Computed values

hybrid DFT (HSE06) gives a neutral Se vacancy in La2AsSe (I41/amd) (32-atom cell) a density of electronic states g(E) within roughly 0.4 eV on either side of the Fermi level of 0.354 states/eV per atom.

MS-B86bl gives CaZnIn (Pnma) a density of electronic states g(E) within roughly 0.4 eV on either side of the Fermi level of 0.410 states/eV per atom.

rev-vdW-DF2 predicts that SnAu2Ti (P4/mmm) has a density of electronic states g(E) within roughly 0.4 eV on either side of the Fermi level of 0.702 states/eV per atom.

DFT (r2SCAN) predicts that a tin dopant on an aluminum site (Sn_{Al}) in AlIn3AsSb3 (P3m1) (substitution level 1/4) has a density of electronic states g(E) within roughly 0.4 eV on either side of the Fermi level of 0.083 states/eV per atom.

hybrid DFT (HSE06) gives Ca2IrRhAl (Imm2) a density of electronic states g(E) within roughly 0.4 eV on either side of the Fermi level of 0.327 states/eV per atom.

AM05 gives Cu2Ag (I4/mmm) a density of electronic states g(E) within roughly 0.4 eV on either side of the Fermi level of 0.299 states/eV per atom.

DFT (r2SCAN) gives a neutral palladium antisite on the aluminum site (Pd_{Al}) (11-fold site) in Al6PdGe2 (P31m) (27 atoms/cell) a density of electronic states g(E) within roughly 0.4 eV on either side of the Fermi level of 0.249 states/eV per atom.

rVV10 gives a lead dopant on a tantalum site (Pb_{Ta}) in 1T-TaS2 (substitution level 1/18) (remark: doubtful: the cells may differ in a second way, such as a distortion that only some of them made, so their differences needn't come from the stated change) a density of electronic states g(E) within roughly 0.4 eV on either side of the Fermi level of 0.443 states/eV per atom.

MS1 predicts that Al3Ag5 (R3m) (remark: doubtful) has a density of electronic states g(E) within roughly 0.4 eV on either side of the Fermi level of 0.277 states/eV per atom.

BEEF-vdW predicts that a chlorine dopant on an oxygen site (Cl_{O}) in spinel VMg2O4 (12.5% Cl doping) has a density of electronic states g(E) within roughly 0.4 eV on either side of the Fermi level of 0.353 states/eV per atom, a spin polarisation of the electronic states near the Fermi level of 100 %, a total magnetization of the cell of 3 μ_B and a maximum site-projected spin moment of 1.629 μ_B.

DFT (LDA) predicts that B2 InRh has a density of electronic states g(E) within roughly 0.4 eV on either side of the Fermi level of 0.518 states/eV per atom.

DFT (r2SCAN) predicts that a cadmium dopant on a copper site (Cd_{Cu}) (site 3 of 3) in Cu5Si2S7 (P1) (substitution level 1/10) has a density of electronic states g(E) within roughly 0.4 eV on either side of the Fermi level of 0.371 states/eV per atom.

DFT (PBEsol) gives a cobalt dopant on a palladium site (Co_{Pd}) (10-fold site) in Pd12Ca (P6/mmm) (substitution level 1/36) a density of electronic states g(E) within roughly 0.4 eV on either side of the Fermi level of 1.372 states/eV per atom, a spin polarisation of the electronic states near the Fermi level of -6.98 % and a maximum site-projected spin moment of 2.137 μ_B.

rev-vdW-DF2 predicts that Y4PtAl3 (Pmm2) has a density of electronic states g(E) within roughly 0.4 eV on either side of the Fermi level of 0.882 states/eV per atom.

DFT (LDA) predicts that a neutral palladium monovacancy (V_{Pd}) in Pd2Se3 (R-3c) (30 atoms/cell) has a density of electronic states g(E) within roughly 0.4 eV on either side of the Fermi level of 0.524 states/eV per atom.

DFT (PBEsol) gives a neutral silver antisite on the copper site (Ag_{Cu}) in Cu2AgAu (Pmmm) (32 atoms/cell) a density of electronic states g(E) within roughly 0.4 eV on either side of the Fermi level of 0.271 states/eV per atom.

MVS predicts that a sulfur dopant on a selenium site (S_{Se}) (site 1 of 3) in Sc8As3Se4 (C2/m) (12.5% S doping) has a density of electronic states g(E) within roughly 0.4 eV on either side of the Fermi level of 0.452 states/eV per atom.

revTPSS gives a molybdenum dopant on a chromium site (Mo_{Cr}) (site 2 of 4) in GaCr8Ta3 (P3m1) (substitution level 1/24) a density of electronic states g(E) within roughly 0.4 eV on either side of the Fermi level of 0.816 states/eV per atom.

MS-PBEl gives a neutral platinum monovacancy (V_{Pt}) (site 3 of 3) in In2Pt5Rh (Pbam) (32 atoms/cell) a density of electronic states g(E) within roughly 0.4 eV on either side of the Fermi level of 0.741 states/eV per atom.

BEEF-vdW predicts that a palladium dopant on an iridium site (Pd_{Ir}) in Ir2Y5 (P-1) (substitution level 1/8) has a density of electronic states g(E) within roughly 0.4 eV on either side of the Fermi level of 1.048 states/eV per atom.

r²SCAN+SOC gives a neutral scandium monovacancy (V_{Sc}) (14-fold site) in AgPd4Sc3 (R-3m) (32 atoms/cell) a density of electronic states g(E) within roughly 0.4 eV on either side of the Fermi level of 0.539 states/eV per atom.

DFT (LDA) predicts that AlGa4Co (I4/mcm) has a density of electronic states g(E) within roughly 0.4 eV on either side of the Fermi level of 0.390 states/eV per atom.

optB86b-vdW gives a neutral tin antisite on the magnesium site (Sn_{Mg}) (8-fold site) in Sn2CoMg6 (P-62m) (27 atoms/cell) a density of electronic states g(E) within roughly 0.4 eV on either side of the Fermi level of 0.441 states/eV per atom, a spin polarisation of the electronic states near the Fermi level of -1.37 %, a total magnetization of the cell of 0.358 μ_B and a maximum site-projected spin moment of 0.203 μ_B.

r²SCAN+SOC gives a neutral Nb vacancy (site 3 of 4) in Ta2Nb4C3 (Cm) (27-atom cell) a density of electronic states g(E) within roughly 0.4 eV on either side of the Fermi level of 0.432 states/eV per atom.